Calculated properties

a single ruthenium adatom on Ta(110) whose surface layer is a quarter W was studied in PBEsol (remark: the same calculation in r2SCAN+rVV10 missed its lab check on metal adatoms; the added element's arrangement is assumed), where its ΔE<sub>ads</sub> from the free atom (negative = exothermic) equals -7.839 eV.